{"compound": "LiGeSbTe3", "space_group": "P3m1", "method": "DFT-HSE06", "calculated min. direct gap [eV]": 1.19, "calculated Eg^SOC [eV]": 0.64, "calculated smallest direct gap including spin–orbit coupling (SOC) [eV]": 0.74}
{"compound": "monoclinic AcPdScTe3", "space_group": "P2_1/m, No. 11", "method": "r²SCAN+rVV10", "calculated Eg^SOC [eV]": 0.00}
{"compound": "Ag5Ga4", "space_group": "Immm", "method": "DFT-r2SCAN", "Fermi-level density of states [per eV per atom]": 0.30}
{"compound": "rhombohedral Sr3CdRhO6", "space_group": "R-3c, No. 167", "method": "DFT-r2SCAN", "mean net atomic charge of Sr from Bader analysis [e]": 1.59, "mean net atomic charge of Cd from Bader analysis [e]": 1.18, "mean net atomic charge of Rh from Bader analysis [e]": 1.49, "mean net atomic charge of O from Bader analysis [e]": -1.24}
{"compound": "SrCoI4", "space_group": "I41/amd", "method": "r²SCAN+U+rVV10", "number of electrons in occupied 3d states per Co atom": 7.4, "normalized first moment of the occupied Co 3d projected density of states about the VBM [eV]": -3.53, "number of electrons in occupied 5p states per I atom": 5.6, "normalized first moment of the occupied I 5p projected density of states about the VBM [eV]": -1.23}
{"compound": "Cu3As", "space_group": "Pm-3m", "method": "DFT-r2SCAN", "mean net atomic charge of Cu from Bader analysis [e]": 0.15, "mean net atomic charge of As from Bader analysis [e]": -0.46}
{"compound": "orthorhombic K4P21I", "space_group": "Cmcm, No. 63", "method": "r²SCAN+rVV10", "linear pressure coefficient of Eg [meV/GPa]": -154, "calculated derivative of the band gap with respect to ln V [eV]": 2.83, "calculated rate of change of the minimum vertical gap with the natural logarithm of volume [eV]": 2.23, "bulk modulus of elasticity [GPa]": 18.4}
{"compound": "CsCdCmSe3", "space_group": "Cmcm", "method": "r²SCAN+rVV10", "centre of the filled Cm 5f band with respect to the valence band maximum [eV]": -2.49, "number of electrons in occupied 4p states per Se atom": 4.9, "normalized first moment of the occupied Se 4p projected density of states about the VBM [eV]": -1.59}
{"compound": "rhombohedral Rb2Pb(OH)6", "space_group": "R-3, No. 148", "method": "r²SCAN + SOC", "spin splitting ΔEVB [meV]": 0.00, "linear-in-k valence-band spin-splitting parameter [eV Å]": 0.00, "conduction band spin-splitting energy [meV]": 0.00, "conduction-band spin-splitting coefficient α [eV Å]": 0.00}
{"compound": "monoclinic La4RuN", "space_group": "C2/m, No. 12", "method": "r²SCAN+rVV10", "La 5d PDOS at EF (states/eV/La atom)": 0.68, "La 4f PDOS at EF (states/eV/La atom)": 0.073, "Ru 4d PDOS at EF (states/eV/Ru atom)": 0.24, "N 2p PDOS at EF (states/eV/N atom)": 0.10}
{"compound": "ScHf5N3", "space_group": "C2/m", "method": "DFT-r2SCAN", "resistivity × MFP, worst axis [×10⁻¹⁶ Ω m²]": 31.4}
{"compound": "rhombohedral Ca3MgSc3Te8", "space_group": "R-3m, No. 166", "method": "r²SCAN+rVV10", "total DOS at the Fermi energy calculated with SOC [per eV per atom]": 0.28}
{"compound": "hexagonal Ca3NiAl3Sn2", "space_group": "P-62m, No. 189", "method": "DFT-r2SCAN", "ΔHf [eV/atom]": -0.49}
{"compound": "GaTi3VSe8", "space_group": "R3m", "method": "DFT-r2SCAN", "Ti atomic magnetic moment μ(Ti) [μ_B]": -0.07, "V atomic magnetic moment μ(V) [μ_B]": 2.03}
{"compound": "triclinic CuNbO3Cl", "space_group": "P-1, No. 2", "method": "DFT-HSE06", "magnitude of the largest Cu magnetic moment within atomic spheres [μ_B]": 0.74}
{"compound": "tetragonal Hf2Ni2AlSb", "space_group": "I-42d, No. 122", "method": "DFT-r2SCAN", "energy above the convex hull [meV atom⁻¹]": 0.0, "cohesive energy of the solid [eV/atom]": 5.40, "ρ [g/cm³]": 9.66, "heat of formation with spin-orbit effects included [eV/atom]": -0.704}
{"compound": "La2OSeF2", "space_group": "R-3m", "method": "DFT-HSE06", "calculated energy gap [eV]": 3.76}
{"compound": "tetragonal YMg2GeN", "space_group": "P4/mmm, No. 123", "method": "DFT-r2SCAN", "remark": "metallic, and in good metals electrons carry most of the heat", "bulk-to-shear modulus ratio": 1.21, "longitudinal sound velocity vL [km/s]": 6.81, "transverse wave speed cT [km/s]": 4.27, "average speed of sound [km/s]": 4.70, "θ_Debye [K]": 543, "minimum lattice thermal conductivity [W/m·K]": 1.3}
{"compound": "trigonal NaPuSnCl6", "space_group": "P-31c, No. 163", "method": "r²SCAN+U", "Pu-site μ_spin magnitude (incl. SOC) [μ_B]": 4.56, "total ms (with SOC) [μB per formula unit]": 4.85}
{"compound": "double perovskite barium manganese tungstate", "method": "r²SCAN + SOC", "m_orb(Mn) for M ∥ [1 1 −1] [μ_B]": 0.009, "m_orb(Mn) for M ∥ [1 −1 0] [μ_B]": 0.009}
{"compound": "tetragonal LaAg4Zn2", "space_group": "I4/mmm, No. 139", "method": "DFT-r2SCAN", "mean net atomic charge of La from Bader analysis [e]": 1.52, "mean net atomic charge of Ag from Bader analysis [e]": -0.46, "mean net atomic charge of Zn from Bader analysis [e]": 0.16}
{"compound": "cubic La20Co8C12Te7", "space_group": "Fm-3m, No. 225", "method": "DFT-r2SCAN", "ΔHf [eV/atom]": -0.80}
{"compound": "hexagonal Y2CuGa2Ge", "space_group": "P-6m2, No. 187", "method": "DFT-r2SCAN", "elastic constant C11 [GPa]": 195, "elastic constant C12 [GPa]": 60.2, "elastic constant C13 [GPa]": 48.4, "elastic constant C33 [GPa]": 113, "elastic constant C44 [GPa]": 54.3}
{"compound": "Na2CaThF8", "space_group": "I-4m2", "method": "DFT-r2SCAN", "closest Th–F contact distance [Å]": 2.33, "closest Ca–F contact distance [Å]": 2.36, "closest Na–F contact distance [Å]": 2.42}
{"compound": "monoclinic CsCaTaS4", "space_group": "P2_1/m, No. 11", "method": "r²SCAN+rVV10", "electron DOS mass mde [m_0]": 2.3, "effective density of states in the conduction band at 300 K [cm^-3]": 8.9e+19, "energy difference between the first and second conduction bands [eV]": 0.24, "hole effective mass [m_0]": 1.5, "valence band DOS mass [m_0]": 3.5, "NV (300 K) [cm^-3]": 1.6e+20}
{"compound": "Cu4InGa", "space_group": "C2/m", "method": "DFT-r2SCAN", "number of electrons in occupied 4s states per Ga atom": 1.3, "occupied Ga 4s band center relative to the Fermi level [eV]": -6.52, "number of electrons in occupied 4p states per Ga atom": 2.5, "occupied Ga 4p band center relative to the Fermi level [eV]": -3.74}
{"compound": "monoclinic DyErY2N4", "space_group": "P2/m, No. 10", "method": "DFT-r2SCAN", "hole effective mass along b [m_0]": 0.50, "effective mass of holes in the plane normal to that direction [m_0]": 0.52}
{"compound": "rhombohedral ZnAlF6", "space_group": "R-3, No. 148", "method": "DFT-r2SCAN", "unscreened plasma frequency [eV]": 0.80, "Fermi-surface rms average of vF [×10⁵ m/s]": 0.49, "ρλ [×10⁻¹⁶ Ω m²]": 42.6, "lowest plasma frequency ωp [eV]": 0.73, "ħω_p (max) [eV]": 0.83, "ρλ along the most favorable axis [×10⁻¹⁶ Ω m²]": 40.8}
{"compound": "C26H22Bi2Br6S4", "space_group": "P-1", "method": "r²SCAN+rVV10", "ΔHf [eV/atom]": -0.05}
{"compound": "orthorhombic Co5NiPt4", "space_group": "Pmmm, No. 47", "method": "DFT-r2SCAN", "number of electrons in occupied 3d states per Co atom": 7.6, "occupied Co 3d band center relative to the Fermi level [eV]": -2.74, "number of electrons in occupied 3d states per Ni atom": 8.8, "occupied Ni 3d band center relative to the Fermi level [eV]": -2.24, "number of electrons in occupied 5d states per Pt atom": 9.0, "occupied Pt 5d band center relative to the Fermi level [eV]": -3.86}
{"compound": "Ca2Pd3Ga4", "space_group": "Fmmm", "method": "DFT-r2SCAN", "unscreened plasma frequency [eV]": 4.53, "Fermi-surface rms average of vF [×10⁵ m/s]": 6.02, "ρλ [×10⁻¹⁶ Ω m²]": 15.3, "lowest plasma frequency ωp [eV]": 3.23, "ħω_p (max) [eV]": 5.84, "ρλ along the most favorable axis [×10⁻¹⁶ Ω m²]": 10.2}
{"compound": "orthorhombic BaPdGa4", "space_group": "Pmma, No. 51", "method": "DFT-r2SCAN", "closest Pd–Ga contact distance [Å]": 2.40, "closest Ba–Pd contact distance [Å]": 3.39}